Computed values

| Compound | Symmetry | Theory | Remark | Formation energy referenced to the P2/m phases of ZrSn$_3$S$_8$ and ZrSn$_3$Te$_8$ [meV atom⁻¹] |
|---|---|---|---|---|
| S$_7$Sn$_3$TeZr | Pm, #6 | DFT (LDA) | doubtful: it includes the strain energy of another functional's geometry | 5.075 |